Calculated properties

Calculations on (cyclopentadienyl)trimethoxohafnium adsorbed on a full inhibitor layer of acetylacetone (enol) (bound by Hacac → C5H7O2* + ½ H2; 2.5 per nm²) on Ru (0001), bare (1.57 nm² supercell) with transition-state theory on rev-vdW-DF2//r²SCAN+rVV10 (remark: not checked against measurements; with estimated vibrations) yield a Arrhenius activation energy of molecular desorption (250 °C) of 0.63 eV, a log10 of the rate constant of molecular desorption in s⁻¹ (150 °C) of 10.7 and a log10 of the rate constant of molecular desorption in s⁻¹ (250 °C) of 12.2.
Calculations on bis(cyclopentadienyl)dihydridomolybdenum adsorbed on amorphous SiO2 with 4.1 OH per nm² (1.45 nm² cell) with transition-state theory on ωB97M-V//r²SCAN+rVV10 (remark: not checked against measurements; one patch of a glass that a learned potential made; the slab has a lower form) yield a Arrhenius activation energy of molecular desorption (250 °C) of 1.19 eV, a log10 of the rate constant of molecular desorption in s⁻¹ (150 °C) of 3.2, a log10 of the rate constant of molecular desorption in s⁻¹ (250 °C) of 5.9, a log10 of the rate constant of molecular desorption in s⁻¹ (350 °C) of 7.7 and a log10 of the rate constant of molecular desorption in s⁻¹ (450 °C) of 9.0.
With transition-state theory on HSE06-D3(BJ)//r²SCAN+rVV10, we obtain for trichloro(cyclopentadienyl)hafnium adsorbed on a full inhibitor layer of acetylacetone (enol) (bound by Hacac + NH2* → C5H7O2* + NH3; 3.4 per nm²), less one molecule per cell, on amorphous Si3N4 surface with 4.3 NH2 nm⁻² and 4.3 NH nm⁻² (1.16 nm² supercell) (remark: not checked against measurements; one patch of a glass that a learned potential made; the slab has a lower form; with estimated vibrations) a Arrhenius activation energy of molecular desorption (250 °C) of 0.96 eV, a log10 of the rate constant of molecular desorption in s⁻¹ (150 °C) of 9.3, a log10 of the rate constant of molecular desorption in s⁻¹ (250 °C) of 11.5 and a log10 of the rate constant of molecular desorption in s⁻¹ (350 °C) of 13.0.
Calculations on (tert-butyl)(dimethylamino)dimethylsilane adsorbed on amorphous Al2O3 with 7.2 OH per nm² (1.11 nm² cell) with transition-state theory on rev-vdW-DF2//r²SCAN+rVV10 (remark: not checked against measurements; one patch of a glass that a learned potential made; the slab has a lower form) yield a Arrhenius activation energy of molecular desorption (250 °C) of 0.89 eV, a log10 of the rate constant of molecular desorption in s⁻¹ (150 °C) of 8.5, a log10 of the rate constant of molecular desorption in s⁻¹ (250 °C) of 10.5, a log10 of the rate constant of molecular desorption in s⁻¹ (350 °C) of 11.9 and a log10 of the rate constant of molecular desorption in s⁻¹ (450 °C) of 12.8.
With transition-state theory on r²SCAN+rVV10, we obtain for trimethoxy(phenyl)silane adsorbed on a-HfO2 (6.7 OH/nm²) (1.19 nm² supercell) (remark: not checked against measurements; includes a surface proton's move; one patch of a glass that a learned potential made) a Arrhenius activation energy of molecular desorption (250 °C) of 1.61 eV, a log10 of the prefactor of molecular desorption in s⁻¹ (250 °C) of 21.7, a log10 of the rate constant of molecular desorption in s⁻¹ (150 °C) of 2.5, a log10 of the rate constant of molecular desorption in s⁻¹ (250 °C) of 6.2, a log10 of the rate constant of molecular desorption in s⁻¹ (350 °C) of 8.7 and a log10 of the rate constant of molecular desorption in s⁻¹ (450 °C) of 10.4.